First-principles data

PBEsol on HSE06 geometries predicts that an O vacancy with added 2 Cl (charge 0; 0.9 Å into the amorphous InGaZnO4 from the interface; nearest its centre are Al at 1.3 Å, O at 1.3 Å and O at 1.9 Å) in a stack of amorphous Al2O3 on amorphous InGaZnO4 (remark: atoms' shifts narrowly missed their lab check; one small model of the interface; includes a wider rearrangement of the stack) has a change in initial-state Al 2p binding energy caused by the defect at one atom 1.3 Å from its centre of 0.41 eV, a change in initial-state O 1s binding energy caused by the defect at one atom 1.3 Å from its centre of 0.13 eV, a change in initial-state O 1s binding energy caused by the defect at one atom 1.9 Å from its centre of 0.40 eV, a change in initial-state Zn 2p binding energy caused by the defect at one atom 2.1 Å from its centre of -0.07 eV, a change in initial-state O 1s binding energy caused by the defect at one atom 2.6 Å from its centre of 0.32 eV and a change in initial-state Al 2p binding energy caused by the defect at one atom 3.0 Å from its centre of 0.23 eV.
RPBE//r2SCAN+rVV10 gives the ligand transfer F* + Si(CH3)4 → CH3* + SiF(CH3)3, which hands CH3 to a top Ga atom (originally bonded to 3 N and 3 F) on GaN(0001):F (3 F per 4 top Ga) (cell area 1.40 nm²) (remark: not checked against measurements; other bonds change too; the polar slab has an unscreened field) an energy change from the most tightly bound state found to the separated products of 0.34 eV.
r²SCAN predicts that As on Al's site near the interface of Al2O3 on cation-terminated In0.5Ga0.5As(001) (1.5 Å into the amorphous Al2O3 from interface 1, the upper cation-terminated (001) face of In0.5Ga0.5As against Al2O3, at a site bonded to 4 O, Fermi level at the VBM of In0.5Ga0.5As, against grey As and fcc Al) (remark: one site in one model; not checked against measurements) has a ΔE$_f$, charge state 0 of 4.13 eV.
HSE06 on r2SCAN geometries gives an O atom (bonded to 2 In and 1 Ga at 1.81 to 2.17 Å) in amorphous In-Ga-Zn oxide (In:Ga:Zn = 2:1:1) (defect-free, quenched sample 8) (remark: such values missed their lab check; a learned potential made the glass) a ¹⁷O quadrupolar coupling constant C_Q of 4.91 MHz.
LAK on r2SCAN geometries gives a Ga atom (bonded to 4 O; 3.92 Å from the defect) at an O vacancy with one H 2.5 Å away (charge -1; as H on metal; the missing O was bonded to 1 Ga and 2 Zn; the metals nearest to the vacant site are Ga at 1.6 Å, Zn at 1.7 Å, Zn at 2.2 Å, Ga at 2.9 Å and Ga at 3.3 Å) in gallium zinc oxide (amorphous, 1 Ga per 1 Zn) (remark: such values missed their lab check; a learned potential made the glass; metals trap two of the electrons) a ⁷¹Ga QCC (C_Q) of -10.6 MHz.
HSE gives an O vacancy near the monoclinic-ZrO$_2$(001)/amorphous-SiO$_2$ interface (0.5 Å on the ZrO$_2$ (monoclinic) side of interface 2, site bonded to 1 silicon and 2 zirconium atoms) (remark: one site in one model; a metastable level; a nearby site is lower; a lower state of another sort isn't counted; this method missed its lab check) a trap energy above the monoclinic ZrO$_2$ valence band, +2/+1 transition of 4.74 eV, an energy of the monoclinic ZrO$_2$ CBM above the (+2/+1) defect transition level of 0.47 eV, a Fermi level above the amorphous SiO$_2$ VBM at which charge states +2 and +1 have equal formation energy of 5.36 eV and an energy from the +2/+1 transition level up to the amorphous SiO$_2$ CBM of 2.11 eV.
G0W0@ωB97X-D3(BJ)//ωB97X-D3(BJ) predicts that gaseous Sb(SMe)3 (name: tris(methanethiolato)antimony) (remark: not checked against measurements) has a vertical ionization energy from occupied level 8 (counted from the HOMO, degenerate levels as one) of 14.6 eV, a vertical ionization energy from occupied level 9 (counted from the HOMO, degenerate levels as one) of 15.1 eV, a vertical ionization energy from occupied level 10 (counted from the HOMO, degenerate levels as one) of 16.7 eV, a vertical ionization energy from occupied level 11 (counted from the HOMO, degenerate levels as one) of 20.0 eV, a vertical ionization energy from occupied level 12 (counted from the HOMO, degenerate levels as one) of 21.1 eV and a vertical ionization energy from occupied level 13 (counted from the HOMO, degenerate levels as one) of 23.8 eV.
r2SCAN+rVV10 gives the reaction CH2* → CH* + H* (decomposition of an adsorbed fragment; the group's H moves to a surface Ge atom that is two bonds from its site) bridging the two atoms of one dimer (Ge and Ge) on otherwise clean Ge(001)-2×1 (2.56 nm² cell) (remark: this method missed its lab check on barriers; other bonds change too; the surface rearranged as it relaxed) an activation barrier relative to the start of the reaction pathway of 2.53 eV and an energy barrier of the reverse step of 1.02 eV.
CCSD(T)//ωB97X-D3(BJ) predicts that the gas-phase electron-impact dissociative ionization e + WHCl$_5$ → WCl$_5$⁺ + H + 2e (remark: not checked against measurements) has a thermochemical threshold at 0 K of 9.97 eV.
HSE gives near-interface C_O plus H in an a-HfO$_2$/a-In$_2$O$_3$ stack (in the amorphous In$_2$O$_3$, 2.3 Å away from interface 1) (remark: one site in one model; includes a wider rearrangement of the stack; an unsure charge correction; the passivant doesn't stay bonded at the defect; its depth differs with its charge; not checked against measurements) a H binding energy with E$_F$ at the valence band edge of a-In$_2$O$_3$ (free-atom reference, positive = bound) of 4.91 eV, a detachment energy of hydrogen as a free atom when the Fermi level lies at midgap of amorphous In$_2$O$_3$ of 3.89 eV and an energy released on binding a free H atom, with the Fermi level at the conduction-band minimum of amorphous In$_2$O$_3$ of 2.88 eV.
HSE gives the point defect Cr$_{Al}$ in AlN (aluminum nitride) (total spin moment of 1 μB in the +2 charge state and 2 μB in the +1 charge state) (remark: such values missed their lab check) a luminescence band width at 0 K for capture of an electron by the defect with charge +2 of 0.63 eV.
r²SCAN gives a Zn atom (bonded to 4 O at 1.93 to 2.03 Å) in gallium zinc oxide (amorphous, 2 Ga per 1 Zn) (no defects, quench #8) (remark: such values missed their lab check; a learned potential made the glass) a ⁶⁷Zn quadrupolar coupling constant C_Q of 10.9 MHz and a η (EFG) of 0.04.
one-shot HSE06 on r2SCAN+rVV10 orbitals and geometries predicts that a free-standing (10$\bar{1}$1) film of 6 cation layers cut from hexagonal (P-3m1) La$_2$O$_3$ (indexed with a = 3.9 Å, b = 3.9 Å, c = 6.1 Å, (2×1) slab, each surface with 5 adsorbed H$_2$O per 55 Å²) (remark: this method missed its lab check; sensitive to the arrangement of H; the k-mesh can miss a band edge) has an E$_{vac}$ − E$_{VBM}$(bulk) averaged over both surfaces of 6.47 eV.
LAK on r2SCAN geometries gives an O atom (bonded to 4 Zn; 3.67 Å from the defect) at an O vacancy (charge +2; the missing O was bonded to 1 Ga and 2 Zn; nearest metals Ga at 1.8 Å, Zn at 2.1 Å, Zn at 2.5 Å, Zn at 3.2 Å and Zn at 3.6 Å) in gallium zinc oxide (amorphous, 1 Ga per 5 Zn) (remark: such values missed their lab check; a learned potential made the glass) a ¹⁷O quadrupolar coupling constant C_Q of 1.67 MHz.
r²SCAN predicts that cubic W (tungsten) (Pm$\bar{3}$n) (A15 structure, (001)[110] shear, all other stress components relaxed) (remark: past the first instability in r2SCAN) has a true shear stress τ at γ = 28% of 21.5 GPa.
DD-PBE0 on HSE06 geometries predicts that the F$_{O}$-C$_{O}$ complex in corundum (alumina) (charge +1, spin 1, about C1 symmetry, nucleus: F with 2 Al at 1.87 to 1.97 Å, part of the defect, 2.74 Å from the atom with the most spin) (remark: the ground state is unsure) has a Fermi contact hyperfine constant for ¹⁹F of 1.37 MHz, a ¹⁹F dipolar hyperfine coupling T (A∥ = A$_{iso}$ + 2T) of 5.33 MHz and a site spin magnetisation (Voronoi-cell integration) of 0.002 electrons.
B2GP-PLYP-D3(BJ)//ωB97X-D3(BJ) predicts that the gas-phase ion-pair formation e⁻ + GaCl2(iPr-amd) → GaCl(iPr-amd)⁺ + Cl⁻ + e⁻ (iPr-amd: N,N'-diisopropylacetamidinato) (remark: not checked against measurements) has a thermochemical threshold at 0 K of 6.87 eV.
r2SCAN+rVV10 on rev-vdW-DF2 geometries predicts that an ordered monolayer of the phosphonic acid C8H19O3P (R-PO(OH)2 → RPO3* + H2, R = octyl) on pristine Ir(111) (molecular coverage 3.93 nm⁻², 1 per periodic cell) (remark: not checked against measurements) has a work function of the bare surface of 5.64 eV.
r2SCAN+rVV10//rev-vdW-DF2 predicts that Si$_3$H$_8$* → SiH$_3$SiHSiH$_3$* + H* on Si-terminated IrSi(011) (b < a < c) with 5.1 F nm⁻² preadsorbed (A = 1.57 nm²) (remark: the same calculation in rev-vdW-DF2 missed its lab check on clean surfaces' barriers; any barrier to entering the layer is left out; the saddle is mainly another motion than the bond's breaking) has a transition-state energy relative to the gas-phase reactant of -0.98 eV.
r2SCAN+rVV10 predicts that the band of the bend of CH bonded to two C and Hf (mixed with the C-C stretch of CH bonded to two C and Hf; the highest in wavenumber of 6 such; 4 modes per cell) at the reacting site after the step O-H* + HfCp2Me2 → O-Hf(C5H5)2Me* + CH4 on α-cristobalite SiO$_2$(101) with a single-silanol density of 4.9 nm⁻² (simulation cell of 1.6 nm²) (remark: such values missed their lab check in r2SCAN+rVV10; the product may have lower forms) has a harmonic wave number of the lowest-energy mode in the band of 1461 1/cm and a maximum harmonic wavenumber among the band's modes of 1472 1/cm.
r2SCAN+rVV10//rev-vdW-DF2 gives the reaction Ru(C2H5)Cp(CO)2* + H* → Ru(C2H5)(CO)2* + CpH* on Ru(10-15) precovered with 11.8 H per nm² (A = 1.69 nm²) (remark: the same calculation in rev-vdW-DF2 missed its lab check on clean surfaces' barriers; only an estimate, as no saddle converged) an activation barrier with respect to the separately adsorbed reactants of 2.88 eV.
PBEsol on r2SCAN geometries gives vacancy-assisted Hf migration in hexagonal Os (osmium) (P6$_3$/mmc) (substituting for Os, as a complex with a vacant Os site) (remark: not checked against measurements) an E$_m$ in the (001) plane of 3.20 eV, an upper limit on the migration energy for diffusion in all three dimensions of 3.33 eV, a maximum saddle-point energy of the dopant-moving jumps, with the lowest dopant–vacancy pair as zero of 1.60 eV and an E$_b$(solute–vacancy), with E$_b$ > 0 for attraction of 0.40 eV.
HSE gives interstitial H in InAlP2 (P-4m2) (remark: a lower state may be missing) a highest stable charge state of 1 e and a q$_{min}$ (lowest stable charge state) of -1 e.
ωB97M-V/SMD//B3LYP-D4 predicts that the aqueous reaction with reactants Br2 and AlCl2(NH2)(H2O) and products NH2Br and AlBrCl2(H2O) (pure water as a continuum only, non-dissociated solutes at 1 mol/L) (remark: checked against only a few measurements) has a reaction free energy at 25 °C of 54.0 kJ/mol and a change in electronic energy on reaction of 60.3 kJ/mol.